Calculated properties

isolated system of one neutral sodium atom and one neutral bismuth atom, lowest state found, E(AB) − E(A) − E(B); scalar-relativistic Hartree-Fock (remark: not checked against measurements); interaction energy at a separation of 0.25 Å 8722.8 eV; interaction energy at a separation of 0.3 Å 5621.8 eV; interaction energy at a separation of 0.35 Å 3806.3 eV; interaction energy at a separation of 0.4 Å 2673.2 eV; interaction energy at a separation of 0.45 Å 1921.0 eV; interaction energy at a separation of 0.5 Å 1403.6 eV
isolated system of one neutral neon atom and one neutral rhenium atom, lowest state found, E(AB) − E(A) − E(B); scalar-relativistic Hartree-Fock (remark: not checked against measurements; lacks spin-orbit coupling, which matters here); interaction energy at a separation of 0.9 Å 127.5 eV; interaction energy at a separation of 1 Å 83.67 eV; interaction energy at a separation of 1.1 Å 55.84 eV; interaction energy at a separation of 1.2 Å 37.07 eV; interaction energy at a separation of 1.3 Å 24.63 eV; interaction energy at a separation of 1.4 Å 16.75 eV
isolated system of one neutral aluminum atom and one neutral osmium atom, lowest state found, E(AB) − E(A) − E(B); scalar-relativistic Hartree-Fock (remark: not checked against measurements; lacks spin-orbit coupling, which matters here); interaction energy at a separation of 0.9 Å 182.8 eV; interaction energy at a separation of 1 Å 116.0 eV; interaction energy at a separation of 1.1 Å 74.30 eV; interaction energy at a separation of 1.2 Å 48.60 eV; interaction energy at a separation of 1.3 Å 31.97 eV; interaction energy at a separation of 1.4 Å 20.92 eV
isolated system of one neutral tellurium atom and one neutral tungsten atom, lowest state found, E(AB) − E(A) − E(B); scalar-relativistic PBE0 (remark: not checked against measurements; lacks spin-orbit coupling, which matters here); interaction energy at a separation of 1.8 Å 7.491 eV; interaction energy at a separation of 2 Å 0.635 eV; interaction energy at a separation of 2.2 Å -2.142 eV; interaction energy at a separation of 2.4 Å -3.033 eV
an isolated pair of neutral Ni and Mo atoms, lowest electronic state found, relative to the separate atoms; scalar-relativistic CCSD(T) (remark: not checked against measurements; less sure, as one determinant describes the pair poorly); interaction energy at a separation of 1.8 Å 0.294 eV; interaction energy at a separation of 2 Å -0.817 eV
isolated system of one neutral vanadium atom and one neutral lanthanum atom, lowest state found, E(AB) − E(A) − E(B); scalar-relativistic LDA (remark: not checked against measurements); interaction energy at a separation of 2.2 Å -3.738 eV
isolated system of one neutral sodium atom and one neutral iron atom, lowest state found, E(AB) − E(A) − E(B); scalar-relativistic PBE0 (remark: not checked against measurements); interaction energy at a separation of 0.15 Å 9825.3 eV; interaction energy at a separation of 0.2 Å 5587.0 eV; interaction energy at a separation of 0.25 Å 3510.2 eV; interaction energy at a separation of 0.3 Å 2378.2 eV; interaction energy at a separation of 0.35 Å 1620.6 eV; interaction energy at a separation of 0.4 Å 1114.1 eV
isolated system of one neutral oxygen atom and one neutral vanadium atom, lowest state found, E(AB) − E(A) − E(B); scalar-relativistic Hartree-Fock (remark: not checked against measurements); interaction energy at a separation of 0.125 Å 9202.0 eV; interaction energy at a separation of 0.15 Å 6724.4 eV; interaction energy at a separation of 0.2 Å 3876.8 eV; interaction energy at a separation of 0.25 Å 2406.6 eV; interaction energy at a separation of 0.3 Å 1592.1 eV; interaction energy at a separation of 0.35 Å 1111.9 eV
isolated system of one neutral beryllium atom and one neutral technetium atom, lowest state found, E(AB) − E(A) − E(B); scalar-relativistic CCSD(T) (remark: not checked against measurements); interaction energy at a separation of 0.1 Å 11641.0 eV; interaction energy at a separation of 0.125 Å 8011.9 eV; interaction energy at a separation of 0.15 Å 5791.4 eV; interaction energy at a separation of 0.2 Å 3390.6 eV; interaction energy at a separation of 0.25 Å 2203.7 eV; interaction energy at a separation of 0.3 Å 1494.0 eV
isolated system of one neutral niobium atom and one neutral rhenium atom, lowest state found, E(AB) − E(A) − E(B); scalar-relativistic r2SCAN (remark: not checked against measurements; lacks spin-orbit coupling, which matters here); interaction energy at a separation of 1.8 Å -3.159 eV; interaction energy at a separation of 2 Å -4.320 eV
isolated system of one neutral magnesium atom and one neutral vanadium atom, lowest state found, E(AB) − E(A) − E(B); scalar-relativistic LDA (remark: not checked against measurements); interaction energy at a separation of 0.15 Å 9659.7 eV; interaction energy at a separation of 0.2 Å 5512.9 eV; interaction energy at a separation of 0.25 Å 3461.1 eV; interaction energy at a separation of 0.3 Å 2350.5 eV; interaction energy at a separation of 0.35 Å 1648.6 eV; interaction energy at a separation of 0.4 Å 1147.2 eV
isolated system of one neutral neon atom and one neutral scandium atom, lowest state found, E(AB) − E(A) − E(B); scalar-relativistic ωB97M-V (remark: not checked against measurements); interaction energy at a separation of 0.4 Å 967.2 eV; interaction energy at a separation of 0.45 Å 712.4 eV; interaction energy at a separation of 0.5 Å 519.7 eV; interaction energy at a separation of 0.6 Å 285.2 eV; interaction energy at a separation of 0.7 Å 167.5 eV; interaction energy at a separation of 0.8 Å 105.6 eV
an isolated pair of neutral C and I atoms, lowest electronic state found, relative to the separate atoms; scalar-relativistic CCSD(T) (remark: not checked against measurements); interaction energy at a separation of 1.1 Å 41.64 eV; interaction energy at a separation of 1.2 Å 25.19 eV; interaction energy at a separation of 1.3 Å 14.36 eV; interaction energy at a separation of 1.4 Å 7.382 eV; interaction energy at a separation of 1.5 Å 2.976 eV; interaction energy at a separation of 1.6 Å 0.264 eV
isolated system of one neutral krypton atom and one neutral ruthenium atom, lowest state found, E(AB) − E(A) − E(B); scalar-relativistic CCSD(T) (remark: not checked against measurements; less sure, as one determinant describes the pair poorly); interaction energy at a separation of 2.2 Å 1.330 eV
isolated system of one neutral beryllium atom and one neutral neon atom, lowest state found, E(AB) − E(A) − E(B); scalar-relativistic Hartree-Fock (remark: not checked against measurements); interaction energy at a separation of 1.2 Å 4.069 eV; interaction energy at a separation of 1.3 Å 2.966 eV; interaction energy at a separation of 1.4 Å 2.314 eV; interaction energy at a separation of 1.5 Å 1.900 eV; interaction energy at a separation of 1.6 Å 1.605 eV; interaction energy at a separation of 1.8 Å 1.166 eV
an isolated pair of neutral Mg and Nb atoms, lowest electronic state found, relative to the separate atoms; scalar-relativistic PBE0 (remark: not checked against measurements); interaction energy at a separation of 0.5 Å 996.5 eV; interaction energy at a separation of 0.6 Å 552.6 eV; interaction energy at a separation of 0.7 Å 328.3 eV; interaction energy at a separation of 0.8 Å 210.3 eV; interaction energy at a separation of 0.9 Å 142.0 eV; interaction energy at a separation of 1 Å 97.16 eV
isolated system of one neutral zinc atom and one neutral hafnium atom, lowest state found, E(AB) − E(A) − E(B); scalar-relativistic MP2 (remark: not checked against measurements; lacks spin-orbit coupling, which matters here); interaction energy at a separation of 1 Å 154.4 eV; interaction energy at a separation of 1.1 Å 97.09 eV; interaction energy at a separation of 1.2 Å 61.72 eV; interaction energy at a separation of 1.3 Å 39.89 eV; interaction energy at a separation of 1.4 Å 26.26 eV; interaction energy at a separation of 1.5 Å 17.74 eV
isolated system of one neutral zinc atom and one neutral ruthenium atom, lowest state found, E(AB) − E(A) − E(B); scalar-relativistic Hartree-Fock (remark: not checked against measurements); interaction energy at a separation of 1.3 Å 39.25 eV; interaction energy at a separation of 1.4 Å 26.62 eV; interaction energy at a separation of 1.5 Å 17.82 eV; interaction energy at a separation of 1.6 Å 12.09 eV; interaction energy at a separation of 1.8 Å 5.544 eV; interaction energy at a separation of 2 Å 2.427 eV
isolated system of one neutral aluminum atom and one neutral calcium atom, lowest state found, E(AB) − E(A) − E(B); scalar-relativistic Hartree-Fock (remark: not checked against measurements); interaction energy at a separation of 1 Å 83.03 eV; interaction energy at a separation of 1.1 Å 56.89 eV; interaction energy at a separation of 1.2 Å 39.11 eV; interaction energy at a separation of 1.3 Å 27.33 eV; interaction energy at a separation of 1.4 Å 19.56 eV; interaction energy at a separation of 1.5 Å 14.35 eV
an isolated pair of neutral Co and Sb atoms, lowest electronic state found, relative to the separate atoms; scalar-relativistic Hartree-Fock (remark: not checked against measurements); interaction energy at a separation of 0.3 Å 8613.9 eV; interaction energy at a separation of 0.35 Å 5812.7 eV; interaction energy at a separation of 0.4 Å 4061.7 eV; interaction energy at a separation of 0.45 Å 2933.2 eV; interaction energy at a separation of 0.5 Å 2108.2 eV; interaction energy at a separation of 0.6 Å 1123.4 eV
isolated neutral Mo–Mo diatomic system, lowest state found, E(AB) − E(A) − E(B); scalar-relativistic Hartree-Fock (remark: not checked against measurements); interaction energy at a separation of 0.7 Å 868.3 eV; interaction energy at a separation of 0.8 Å 522.6 eV; interaction energy at a separation of 0.9 Å 309.9 eV; interaction energy at a separation of 1 Å 184.1 eV; interaction energy at a separation of 1.1 Å 110.6 eV; interaction energy at a separation of 1.2 Å 66.92 eV
isolated system of one neutral vanadium atom and one neutral chromium atom, lowest state found, E(AB) − E(A) − E(B); scalar-relativistic Hartree-Fock (remark: not checked against measurements); interaction energy at a separation of 0.5 Å 1035.0 eV; interaction energy at a separation of 0.6 Å 532.9 eV; interaction energy at a separation of 0.7 Å 284.5 eV; interaction energy at a separation of 0.8 Å 159.2 eV; interaction energy at a separation of 0.9 Å 94.15 eV; interaction energy at a separation of 1 Å 58.20 eV
isolated system of one neutral germanium atom and one neutral ruthenium atom, lowest state found, E(AB) − E(A) − E(B); scalar-relativistic LDA (remark: not checked against measurements); interaction energy at a separation of 0.7 Å 631.4 eV; interaction energy at a separation of 0.8 Å 380.4 eV; interaction energy at a separation of 0.9 Å 236.8 eV; interaction energy at a separation of 1 Å 148.4 eV; interaction energy at a separation of 1.1 Å 92.38 eV; interaction energy at a separation of 1.2 Å 56.37 eV
an isolated pair of neutral F and Sb atoms, lowest electronic state found, relative to the separate atoms; scalar-relativistic r2SCAN (remark: not checked against measurements); interaction energy at a separation of 0.2 Å 8429.5 eV; interaction energy at a separation of 0.25 Å 5188.8 eV; interaction energy at a separation of 0.3 Å 3413.5 eV; interaction energy at a separation of 0.35 Å 2377.5 eV; interaction energy at a separation of 0.4 Å 1712.7 eV; interaction energy at a separation of 0.45 Å 1246.4 eV